With r2SCAN+rVV10, we obtain for VSI (P21/m, monoclinic) a states at the Fermi level of 0.27 per eV per atom.
Calculations on Y2Pt4CuAl3 (P-4m2) with r2SCAN yield a states at the Fermi level of 0.42 per eV per atom.
Calculations on Zr2Ir5Al (Pbam, orthorhombic) with r2SCAN yield a states at the Fermi level of 0.50 per eV per atom.
Calculations on Ge11Si18As3 (P1) with r2SCAN yield a states at the Fermi level of 0.22 per eV per atom.
With r2SCAN+rVV10, we obtain for CePu3Br8 (C2/m, monoclinic) a states at the Fermi level of 0.23 per eV per atom.
Calculations on Ba2MnPt3Sn4 (P-4m2, tetragonal) with r2SCAN yield a states at the Fermi level of 0.45 per eV per atom.
With r2SCAN, we obtain for Ti2NbZn (P4/mmm, tetragonal) a states at the Fermi level of 0.76 per eV per atom.
With r2SCAN, we obtain for NiIrPt2 (R3m, rhombohedral) a states at the Fermi level of 0.99 per eV per atom.
Calculations on LaNiSn3 (Cmmm, orthorhombic) with r2SCAN yield a states at the Fermi level of 0.31 per eV per atom.
With r2SCAN+rVV10, we obtain for BiCrSe2 (P21/m, monoclinic) a states at the Fermi level of 0.15 per eV per atom.
With r2SCAN, we obtain for Sc12FeAl3 (Cmmm, orthorhombic) a states at the Fermi level of 0.78 per eV per atom.
Calculations on La5Pd2As (I4/mcm, tetragonal) with r2SCAN yield a states at the Fermi level of 1.06 per eV per atom.
Calculations on Sm2AlGe6 (C2/m, monoclinic) with r2SCAN yield a states at the Fermi level of 0.24 per eV per atom.
Calculations on CaGe3 (R-3m, rhombohedral) with r2SCAN yield a states at the Fermi level of 0.38 per eV per atom.
Calculations on Y2NiIr (P21/m, monoclinic) with r2SCAN yield a states at the Fermi level of 0.51 per eV per atom.
With r2SCAN, we obtain for Sr6Sn5N2 (Pmmn) a states at the Fermi level of 0.13 per eV per atom.
With r2SCAN, we obtain for Ca2Rh2Zn (Immm, orthorhombic) a states at the Fermi level of 0.43 per eV per atom.
With r2SCAN, we obtain for TiFe4Ga (F-43m) a states at the Fermi level of 0.45 per eV per atom.
With r2SCAN, we obtain for Nb6AlTe (Pm-3, cubic) a states at the Fermi level of 1.27 per eV per atom.
Calculations on SrAgCl4 (Pmmn, orthorhombic) with r2SCAN+rVV10 yield a states at the Fermi level of 0.12 per eV per atom.
Calculations on La3ZnSn2 (Pnma, orthorhombic) with r2SCAN yield a states at the Fermi level of 0.38 per eV per atom.
With r2SCAN, we obtain for CaAu6Al3 (P1, triclinic) a states at the Fermi level of 0.34 per eV per atom.
With r2SCAN, we obtain for La13Zn2 (P-1, triclinic) a states at the Fermi level of 1.17 per eV per atom.
Calculations on MnCu5Ga2 (P4/mmm) with r2SCAN yield a states at the Fermi level of 0.24 per eV per atom.
Calculations on BaCu2AlSe4 (I222, orthorhombic) with r2SCAN+rVV10 yield a states at the Fermi level of 0.48 per eV per atom.
With r2SCAN, we obtain for SrCrNiAs2 (I-4m2, tetragonal) a states at the Fermi level of 0.24 per eV per atom.
With r2SCAN+rVV10, we obtain for SnSb3Se6 (P21/m) a states at the Fermi level of 0.31 per eV per atom.
Calculations on MgHf2Pt3 (Imma, orthorhombic) with r2SCAN yield a states at the Fermi level of 0.53 per eV per atom.
With r2SCAN, we obtain for Fe2CoPd3 (Cmmm, orthorhombic) a states at the Fermi level of 0.61 per eV per atom.
Calculations on Ti5NbIn4 (P4/mmm, tetragonal) with r2SCAN yield a states at the Fermi level of 0.59 per eV per atom.
With r2SCAN, we obtain for SrCa2Mg2 (P4/mbm, tetragonal) a states at the Fermi level of 0.86 per eV per atom.
With r2SCAN, we obtain for BaPt2Au (R-3m, rhombohedral) a states at the Fermi level of 0.52 per eV per atom.